## tetragonal TiReFeNi [P4mm]
DFT (LDA) results
enthalpy of formation: -0.08 eV per atom

## Th2S3-type Ti2O3
DFT-PBE results
enthalpy of formation: -2.89 eV per atom
measured: Ti2O3 (corundum, R-3c): formation enthalpy = -367 kcal/mol